DFT results

[GW (G0W0 from r2SCAN)] LaCuS2 in P21/c, no. 14: quasiparticle weight at valence top = 0.72, quasiparticle weight at conduction bottom = 0.78
[HSE] Zr2ON2 in P1, no. 1: computed band gap = 2.8 eV